DFT results

| formula | symmetry | case | theory | result |
|---|---|---|---|---|
| c-boron nitride | - | ε_biax = -1% in the (110) plane | PBE | mean electron effective mass 0.39 electron masses |
| TaMoW2 | P4/mmm | - | PBEsol | density 16.73 g/cm³; mean distance to the nearest neighbour 2.749 Å; lattice constant a 4.488 Å; lattice constant c 3.177 Å; mean distance from the Mo site to its 8 nearest neighbours 2.749 Å |